We ran HSE06 on sulfur on the oxygen site in HfO2 (Pca21) (substitutional site 4a, first coordination shell 3 × Hf and 1 × O, average site-to-neighbour distance 2.21 Å) (remark: this charge state isn't settled) and found that its shortest S–Hf separation, defect charge -2 is 2.40 angstrom, its Δr(S) from the lattice site, q = -2 is 0.36 angstrom, its shortest S–Hf separation, defect charge -4 is 2.39 angstrom and its Δr(S) from the lattice site, q = -4 is 0.40 angstrom.